First-principles data

| Crystal | Space group | Case | Method | Remark | Result |
|---|---|---|---|---|---|
| cubic In₂O₃ | - | substitutional Bi on the In site (BiIn), 24d Wyckoff site with 6 oxygen neighbors, average site–O distance 2.19 Å | r²SCAN with HSE06 band edges | such peaks were too low in GaN | emission peak if radiative (hole capture at charge +1) 0.79 eV |
| alpha-quartz SiO2 | P3221 | interstitial C | r²SCAN with HSE06 band edges | a lower state may be missing; such peaks were too low in GaN | emission peak if radiative (electron capture at charge +2) 2.75 eV |
| 3C-SiC | F4̄3m | substitutional Y on the Si site (YSi) | r²SCAN with HSE06 band edges | such peaks were too low in GaN; this method missed its lab check on levels | emission peak if radiative (hole capture at charge -1) 0.77 eV |
| rhombohedral TiBaO₃ | R3m | substitutional As on the Ba site (AsBa) | r²SCAN with HSE06 band edges | such peaks were too low in GaN | emission peak if radiative (electron capture at charge +3) 2.23 eV |
| monoclinic ZrO2 | P21/c | interstitial C | r²SCAN with HSE06 band edges | a lower state may be missing; a charge may not be stable; such peaks were too low in GaN | emission peak if radiative (hole capture at charge +1) 1.99 eV |
| orthorhombic Ta₃N₅ | - | Ni interstitial (Niᵢ) | r²SCAN with HSE06 band edges | a lower state may be missing; such peaks were too low in GaN | emission peak if radiative (electron capture at charge +2) 0.53 eV |
| 2H-MoS2 | P63/mmc | Bi on S's site | r²SCAN+rVV10 with HSE06 band edges | such peaks were too low in GaN; this method missed its lab check on levels | emission peak if radiative (electron capture at charge 0) 1.08 eV |
| rutile SnO₂ | P4₂/mnm | substitutional Cu on the Sn site (CuSn) | r²SCAN with HSE06 band edges | such peaks were too low in GaN; this method missed its lab check on levels | emission peak if radiative (electron capture at charge 0) 1.23 eV |
| tausonite (TiSrO₃) | - | substitutional Fe on the Sr site (FeSr) | r²SCAN with HSE06 band edges | such peaks were too low in GaN; this method missed its lab check on levels | emission peak if radiative (electron capture at charge +2) 1.00 eV |
| lead zirconium titanium oxide (Pb₂ZrTiO₆) | R3m | substitutional W on the Pb site (WPb), 3a site, CN = 9 (O), d_avg = 2.77 Å | r²SCAN with HSE06 band edges | a charge may not be stable; such peaks were too low in GaN | emission peak if radiative (hole capture at charge +3) 1.29 eV |
| zeta-Nb₂O₅ | - | substitutional C on the O site (CO), 8f position, CN = 2 (Nb), average neighbour distance 1.94 Å | r²SCAN with HSE06 band edges | such peaks were too low in GaN | emission peak if radiative (hole capture at charge -2) 1.91 eV |
| beta-Si₃N₄ | - | substitutional Mg on the Si site (MgSi) | r²SCAN with HSE06 band edges | such peaks were too low in GaN | emission peak if radiative (electron capture at charge -1) 3.37 eV |
| ordered Hf₀.₅Zr₀.₅O₂ | P2₁ | substitutional Ce on the Zr site (CeZr), ordered phase of the alloy | r²SCAN with HSE06 band edges | such peaks were too low in GaN; not checked against measurements | emission peak if radiative (hole capture at charge -1) 2.84 eV |
| magnesium oxide (MgO) | Fm3̄m | substitutional Cr on the Mg site (CrMg) | r²SCAN with HSE06 band edges | such peaks were too low in GaN; this method missed its lab check on levels | emission peak if radiative (hole capture at charge 0) 3.29 eV |
| zinc-blende GaP | F-43m | Zr on Ga's site | r²SCAN with HSE06 band edges | such peaks were too low in GaN; this method missed its lab check on levels | emission peak if radiative (hole capture at charge 0) 1.22 eV |
| wurtzite GaN | - | substitutional Ir on the Ga site (IrGa) | r²SCAN with HSE06 band edges | such peaks were too low in GaN | emission peak if radiative (electron capture at charge +2) 1.23 eV |
| B₄C | Cm | substitutional As on the C site (AsC), 2a site, CN = 6 (B), d_avg = 1.74 Å | r²SCAN with HSE06 band edges | such peaks were too low in GaN; this method missed its lab check on levels | emission peak if radiative (hole capture at charge -1) 2.37 eV |
| hexagonal La₂O₃ | P3̄m1 | substitutional Ru on the La site (RuLa) | r²SCAN with HSE06 band edges | such peaks were too low in GaN | emission peak if radiative (electron capture at charge +2) 2.08 eV |
| zinc-blende AlAs | F4̄3m | substitutional Mn on the Al site (MnAl) | r²SCAN with HSE06 band edges | such peaks were too low in GaN; this method missed its lab check on levels | emission peak if radiative (electron capture at charge 0) 1.21 eV |
| β-Ga2O3 | C2/m | C on O's site, on the 4i site with 3 Ga neighbours at a mean 1.87 Å | r²SCAN with HSE06 band edges | a charge may not be stable; such peaks were too low in GaN | emission peak if radiative (electron capture at charge +1) 0.86 eV |
| zinc-blende BP | F-43m | F on P's site | r²SCAN with HSE06 band edges | such peaks were too low in GaN | emission peak if radiative (electron capture at charge +1) 1.04 eV |
| ordered Sc₀.₁₂₅Al₀.₈₇₅N | Cm | substitutional Ta on the Sc site (TaSc), ordered phase of the alloy | r²SCAN with HSE06 band edges | such peaks were too low in GaN | emission peak if radiative (hole capture at charge +1) 2.97 eV |
| Si2CN4 | Aea2 | Mg on Si's site | r²SCAN with HSE06 band edges + a polaron self-interaction correction | such peaks were too low in GaN | emission peak if radiative (electron capture at charge -1) 2.68 eV |
| rutile GeO₂ | P4₂/mnm | substitutional Al on the Ge site (AlGe) | r²SCAN with HSE06 band edges + a polaron self-interaction correction | such peaks were too low in GaN; this method missed its lab check on levels | emission peak if radiative (electron capture at charge 0) 2.04 eV |
| calcium fluoride (CaF₂) | Fm3̄m | substitutional Zn on the Ca site (ZnCa) | r²SCAN with HSE06 band edges | such peaks were too low in GaN | emission peak if radiative (hole capture at charge -2) 5.73 eV |
| ferroelectric NbLiO₃ | - | W interstitial (Wᵢ) | r²SCAN with HSE06 band edges | a lower state may be missing; an unsure finite-size correction; the guest may have taken a host atom's site; such peaks were too low in GaN | emission peak if radiative (hole capture at charge +5) 2.13 eV |
| ZnTe | F-43m | O on Te's site | r²SCAN+rVV10 with HSE06 band edges | a charge may not be stable; such peaks were too low in GaN | emission peak if radiative (hole capture at charge -1) 1.51 eV |
| C | Fd-3m | interstitial P | r²SCAN with HSE06 band edges | a lower state may be missing; such peaks were too low in GaN | emission peak if radiative (electron capture at charge +1) 3.54 eV |
| cubic Y₂O₃ | Ia3̄ | substitutional Nb on the Y site (NbY), 8a site, CN = 6 (O), d_avg = 2.28 Å | r²SCAN with HSE06 band edges | such peaks were too low in GaN | emission peak if radiative (hole capture at charge +1) 2.63 eV |
| m-HfO₂ | - | Co interstitial (Coᵢ) | r²SCAN with HSE06 band edges | a lower state may be missing; such peaks were too low in GaN | emission peak if radiative (hole capture at charge +1) 1.85 eV |
| tetragonal TiPbO₃ | P4mm | Ta interstitial (Taᵢ) | r²SCAN with HSE06 band edges | a lower state may be missing; an unsure finite-size correction; the guest may have taken a host atom's site; such peaks were too low in GaN | emission peak if radiative (hole capture at charge +4) 1.11 eV |
| ferroelectric TaLiO₃ | - | substitutional Mo on the Ta site (MoTa) | r²SCAN with HSE06 band edges | a charge may not be stable; such peaks were too low in GaN | emission peak if radiative (hole capture at charge 0) 2.54 eV |